Cl⁻ + WClBr⁺ ion-pair channel of gas-phase WCl2Br under electron impact
functional: B2GP-PLYP-D3(BJ)//ωB97X-D3(BJ)
remark: not checked against measurements
thermodynamic threshold energy at 0 K: 8.82 eV

O vacancy in the near-interface region of crystalline monoclinic HfO2(001) on amorphous SiO2, 0.8 Å into monoclinic HfO2 from interface 2, site bonded to 2 Hf
functional: DFT (r2SCAN)
remark: one site in one model; one charge is only metastable; a lower electronic state wasn't relaxed; the same calculation in HSE06 missed its lab check
CTL (-1/-2) relative to the m-HfO2 VBM: 5.06 eV

P21/c monoclinic phase of Hf0.5Zr0.5O2 with Sm dopants at 6.25% of cation sites and charge-neutralizing O vacancies at 1.56% of sites, stress-free, Hf15Zr15Sm2O63 SQS supercell, one configuration
functional: DFT (LDA)
remark: not checked against measurements
ε∞ (mean): 5.06

MeOH adsorbed on Si(110), with one H on each top Si atom, non-dissociative adsorption, θ = 0.80 nm⁻²
functional: r2SCAN+rVV10
remark: not checked against measurements
adsorption energy E_ads (negative = exothermic): -0.23 eV

polar orthorhombic (Pca21) Hf0.25Zr0.75O2, stress-free, one quasi-random Zr24Hf8O64 cell, single domain, axis 1 the long one and 3 along the polarization as counted from fluorite
functional: DFT (LDA)
remark: not checked against measurements
piezo coefficient d33: -3.2 pm/V
piezo coefficient d31: -0.9 pm/V
piezo coefficient d32: -2.6 pm/V
piezo coefficient d15: -1.9 pm/V
piezo coefficient d24: 8.5 pm/V
effective d33,f of a film clamped by its substrate, along c: -4.45 pm/V

a-Si3N4 with 4.3 NH2/nm² and 4.3 NH/nm², reaction [C5HF6O2]* + MoO2Cl2 → Cl* + [C5HF6O2]MoO2Cl at a full inhibitor layer of hexafluoroacetylacetone (enol) (bound by Hhfac + NH2* → C5HO2F6* + NH3; 1.7 per nm²), A = 1.16 nm², P = 10 Pa
functional: transition-state theory on r2SCAN+rVV10
remark: not checked against measurements; its edge-sharing tetrahedra may be unusually reactive; one patch of a glass that a learned potential made; the slab has a lower form; with estimated vibrations
log10 of the frequency factor for reaction of the adsorbed molecule in s⁻¹ at 400 °C: 11.4
log k (base 10, k in s⁻¹) for the surface reaction from the adsorbed state at 400 °C: -1.6

reaction Rh(C2H4)2(Cp)* → Rh(cyclo[CCHCHCHCH])(C2H4)2* + H* on Rh(211)
functional: r2SCAN+rVV10//rev-vdW-DF2
remark: the same calculation in rev-vdW-DF2 missed its lab check; the barrier may be far too high, as the path may not begin at the reactant's lowest pose; only an estimate, as no saddle converged; the slab's lower magnetic state isn't used
forward barrier Ea,fwd, referenced to the adsorbed reactant: 0.46 eV
apparent activation barrier, referenced to the gas-phase reactant: -3.04 eV

F-for-Te substitution in a freestanding 2H-phase MoTe2 monolayer
functional: hybrid DFT (HSE06)
remark: such sites, shapes and spins missed their lab check
shortest F–Mo interatomic distance at charge -1: 2.14 Å
Bader net charge on fluorine in charge state -1: -0.77 e

cubic NiGa (Pm-3m), shear displacement of 1/2[1-11] across the (110) slip plane
functional: RPBE on r2SCAN geometries
remark: not checked against measurements; the energy rises all the way to the end
unstable stacking fault energy γ_usf with relaxation only normal to the slip plane: 422 mJ/m²

the gas-phase dissociative electron attachment e⁻ + WClBr2 → WClBr + Br⁻
functional: PBE0-D3(BJ)//ωB97X-D3(BJ)
remark: not checked against measurements; a ground state's spin is unsure
thermodynamic threshold energy at 0 K: 0.56 eV

gaseous Hf(NMe2)2(NEtMe)⁻, singlet, anion of: bis(dimethylamido)(ethylmethylamido)hafnium
functional: ωB97X-D3(BJ)
remark: more diffuse functions might bind the anion more
zero point energy (ZPE): 7.373 eV

bare monoclinic HfO2(001), ordered monolayer of the sulfonic acid C8H18O3S (R-SO3H → RSO3* + H*, R = octyl, H* on a surface anion), 3.79 molecules per nm², 1 per cell
functional: rev-vdW-DF2
remark: this kind of calculation missed its lab check; such tilts were far too large
angle between the chain axis and the surface normal: 48 deg

gas-phase dissociative electron attachment e⁻ + P(tBu)Cl2 → P(tBu)Cl⁻ + Cl
functional: r2SCAN-D4//ωB97X-D3(BJ)
remark: not checked against measurements
thermodynamic threshold energy at 0 K: 2.30 eV

hydroxylated monoclinic ZrO2(-111) surface (4.5 bridging OH/nm²), C atom (in C9H24HfN3; bonded to 3 H and C; one of 3 alike) of the adsorbed product of the step O-H* + Hf(NEtMe)4 → O-Hf(NEtMe)3* + HNEtMe, θ = 0.75 nm⁻²
functional: HSE06 ΔSCF on r2SCAN+rVV10 geometries
remark: not checked against measurements; the product may have lower forms
C 1s binding energy shift relative to C bonded to 3 H and one C in gas-phase Hf(NEtMe)4: -0.56 eV

tetragonal Mo5Si3 (I4/mcm), exchange of a host Mo atom with a neighboring Mo vacancy, 2.72 Å hop between equivalent Mo 16k sites, jump vector (0.2, -0.2, 0) in fractional coordinates
functional: r2SCAN + a wind-force scattering model
remark: this method missed its lab check; the calculated sign isn't robust; its sign is often wrong in transition metals
electron-wind coefficient K = Z*_wind ρ for current along the jump (negative for a push along the electron flow): 45 μΩ-cm

gaseous In(OiPr)2, name: diisopropoxoindium
functional: binary-encounter-Bethe (BEB) theory on Hartree-Fock orbitals with an ωB97M-V threshold
remark: not checked against measurements
total electron-impact ionization cross section at 8 eV: 0.0200 Å²
total electron-impact ionization cross section at 10 eV: 0.256 Å²
total electron-impact ionization cross section at 12 eV: 0.688 Å²
total electron-impact ionization cross section at 15 eV: 2.26 Å²
total electron-impact ionization cross section at 20 eV: 6.79 Å²
total electron-impact ionization cross section at 30 eV: 13.8 Å²

interstitial H in amorphous In-Ga oxide (In:Ga = 1:2), Fermi level at the conduction band minimum, against ½H2
functional: DD-PBE0
remark: a learned potential made the glass; not checked against measurements
sample-to-sample standard deviation of the lowest-energy-site formation energy, charge state +1: 0.15 eV
σ(E_f) across samples (lowest-energy site, q = -1, only the hydride for q = -1): 0.11 eV

InGaZnO4 in the amorphous phase, O atom (bonded to 1 Ga and 2 Zn; 3.92 Å from the defect) at an O vacancy holding one H (charge -1; as H on metal; the missing O was bonded to 2 In and 1 Zn; nearest metals In at 1.9 Å, Zn at 2.2 Å, In at 2.2 Å, Ga at 3.3 Å and Ga at 3.6 Å)
functional: DFT (r2SCAN)
remark: not checked against measurements; a learned potential made the glass; it may ionize in a larger cell; metals trap two of the electrons, and in HSE06 such forms are almost never as stable as charge +1; includes a lasting rearrangement of the glass; without the cell's charged background, about 0.2 eV higher per unit of positive charge; with the core hole its sign may differ
O 1s binding energy shift without final-state effects, relative to the O average in the defect-free film: -0.15 eV
initial-state contribution to the O 1s binding energy shift, referenced to the same atom with no defect present: -0.38 eV

P21/c monoclinic phase of HfO2 with Bi dopants at 6.25% of cation sites and charge-neutralizing O vacancies at 1.56% of sites, stress-free, Hf30Bi2O63 SQS supercell, one configuration
functional: DFT (PBEsol)
remark: not checked against measurements
ε∞ (mean): 5.08

reaction 3 Ir(acac)(CO)2(g) + 5/3 Si3H8(g) → Ir3Si5(s) + 3 CH3C(O)CHCCH2(g) + 3/2 CO2(g) + 9/2 CO(g) + 20/3 H2(g) + 3/2 H2O(g), acac: acetylacetonate
functional: RPBE//rev-vdW-DF2
remark: this method missed its lab check, putting depositions too far uphill
ΔEel for the reaction: 2.25 eV
ΔrG at 200 °C, pi = 1 bar for every gas: -6.40 eV
ΔrG at 300 °C, pi = 1 bar for every gas: -8.01 eV
ΔrG at 400 °C, pi = 1 bar for every gas: -9.62 eV

intermediate of the gas-phase oxidative addition Rh(EtCp) + H2 → RhH2(EtCp), spin multiplicity 3, containing both old and new bonds
functional: PW6B95-D3(BJ)//ωB97X-D3(BJ)
remark: not checked against measurements
enthalpy minus the summed enthalpies of the isolated reactants, all at 298 K: -68.8 kJ/mol

In-Ga-Zn oxide (amorphous, 1:3:2 metal atomic ratio), Zn atom (bonded to 5 O; 3.99 Å from the defect) at an O vacancy holding two H (charge +2; as one H on metal and a hydroxyl; the missing O was bonded to 2 In, 1 Ga and 1 Zn; nearest metals Ga at 1.7 Å, In at 2.2 Å, Zn at 2.6 Å, In at 2.7 Å and Ga at 3.7 Å)
functional: DFT (r2SCAN)
remark: such values missed their lab check; a learned potential made the glass
zinc-67 quadrupolar coupling C_Q: 15.6 MHz
electric field gradient asymmetry parameter: 0.22

wurtzite AlN (P63mc), H interstitial defect (H(i)), charge state -1, free-carrier scattering neglected, defect concentration 1 × 10²⁰ cm⁻³
functional: HSE06 (partly with r2SCAN force constants) + T-matrix and Boltzmann transport
remark: the same calculation in r2SCAN missed its lab check on dopants that give free carriers; the defect's scattering is probably a little low
average phonon-defect scattering rate at 2 THz: 0.17 ns⁻¹
average phonon-defect scattering rate at 3 THz: 0.79 ns⁻¹
average phonon-defect scattering rate at 4 THz: 2.2 ns⁻¹
average phonon-defect scattering rate at 6 THz: 9.7 ns⁻¹
average phonon-defect scattering rate at 8 THz: 45 ns⁻¹
average phonon-defect scattering rate at 12 THz: 36 ns⁻¹

gas-phase reaction La(NEt2)3 → La(NEt2)2 + NEt2
functional: a collision-limit estimate on ωB97M(2)//PBE0-D3(BJ)
remark: not checked against measurements
upper bound on log10(k∞/s⁻¹) at 200 °C: -16.6
upper bound on log10(k∞/s⁻¹) at 300 °C: -10.1
upper bound on log10(k∞/s⁻¹) at 400 °C: -5.6

wurtzite GaN, Ge–O complex (GeGa–ON), defect charge of 0
functional: DFT (r2SCAN)
2-atom average of the Ga net atomic charge (Bader) at 2.2 Å from the defect center: 1.66 e
Bader charge of one Ga atom 2.3 Å from the defect center: 1.67 e
2-atom average of the N net atomic charge (Bader) at 2.8 Å from the defect center: -1.60 e
Bader charge of one N atom 2.9 Å from the defect center: -1.61 e
Bader charge of one N atom 3.0 Å from the defect center: -1.60 e
Bader charge of one Ga atom 3.1 Å from the defect center: 1.61 e

surface reaction TiNF2(ads) → TiF2(ads) + N(ads) on TiN(100) with mixed N/Ti termination
functional: harmonic transition-state theory on r2SCAN+rVV10//rev-vdW-DF2
remark: the same calculation in rev-vdW-DF2 missed its lab check on barriers
base-10 logarithm of the forward reaction rate constant in s⁻¹ at 200 °C: -18.0
base-10 logarithm of the forward reaction rate constant in s⁻¹ at 300 °C: -12.6
base-10 logarithm of the forward reaction rate constant in s⁻¹ at 400 °C: -8.8
log₁₀(k_−1/s⁻¹), reverse step, per site with θ = 1 for each reacting adsorbate, T = 300 °C: 10.9

thermal ALD of RuAl on Al-terminated RuAl(100) from Ru(EtCp)2, then Al(CH3)3, doses: 10 Pa for 2 s then 100 Pa for 10 s, with 5 s purges
functional: a mean-field microkinetic model on optB88-vdW//rev-vdW-DF2 (worse than guessing on published processes)
remark: this model missed its lab check; depends on steps whose barriers are unknown; the model has no sink for the precursor's carbon, so any that stays limits growth; the cycles deposit an excess of the co-reactant's metal, with solid C favoured; the co-reactant alone keeps depositing its own metal
net Al deposition per ALD cycle at 400 °C: 3.1 atoms/nm²
net Ru deposition per ALD cycle at 400 °C: 0.00 atoms/nm²

gaseous SnMe2(OPh), name: dimethyl(phenoxo)tin
functional: ωB97M-V//ωB97X-D3(BJ)
remark: not checked against measurements
adiabatic ionization potential with rearrangement of the cation: 6.52 eV

an isolated pair of neutral O and Ar atoms, lowest electronic state found, head-on collision, by centre-of-mass energy
functional: scalar-relativistic CCSD(T)
remark: not checked against measurements
r_min(E = 1000 eV): 0.3438 Å
r_min(E = 3000 eV): 0.2098 Å

copper interstitial in amorphous Ru50Ti50, relaxed from the largest voids, site-averaged
functional: DFT (r2SCAN)
remark: a learned potential made the glass
Cu Bader charge at the local minimum: -0.66 e
V_Bader(Cu) at the energy minimum: 14.2 Å³
on-site magnetic moment of copper in its relaxed configuration: 0.0 Bohr magnetons
nearest-neighbour distance from Cu at its equilibrium position: 2.40 Å

OH-terminated amorphous Al2O3 (7.2 OH nm⁻²), MoO2Cl2 adsorbed on a full inhibitor layer of CF3COOH (bound by CF3COOH + OH* → C2O2F3* + H2O; 3.6 per nm²), 1.11 nm² periodic slab model
functional: r2SCAN+rVV10
remark: one patch of a glass that a learned potential made; the slab has a lower form
shortest distance from the molecule's O to the surface's Al: 2.06 Å
vertical position of the precursor's Mo atom relative to the topmost non-hydrogen atom of the unperturbed layer, positive above: -1.4 Å
net QTAIM (Bader) charge of the adsorbed species: 0.02 e

pristine iridium (111) substrate, surface Ir atom (bonded to 9 Ir, and to Si of the adsorbate; 0.1 Å above the adsorbate-free surface's top heavy atom) beside the adsorbed product of the step SiHMe3 → SiMe3* + H*, θ = 0.98 nm⁻²
functional: r2SCAN on r2SCAN+rVV10 geometries
remark: the product may have lower forms
Bader charge on Ir in the ground state: -0.53 e
atoms-in-molecules (AIM) charge on Ir with the core vacancy present and its charge counted: -0.64 e